Calculations on KHfO$_3$ (001) (space group No. 15) (8.3 Å film) with rMS-RPBEl yield an electron affinity of 1.69 eV.
Calculations on BaCaCdSb$_2$ (100) (space group No. 36) (7.1 Å film) with r2SCAN+D3(BJ)-ATM yield a calculated smallest direct gap of 0.617 eV.
Calculations on BaSrAg$_2$Zn$_2$ (11$\bar{2}$0) (space group No. 164) (9.2 Å film) with DFT-PBEsol (remark: doubtful) yield a density of states within about 0.2 eV of the Fermi level of 0.609 states/eV per atom.
With PET-OMAD-S (machine-learned potential), we obtain for CdSiP2 (space group I-42d) a volume of 20.9 Å³ per atom.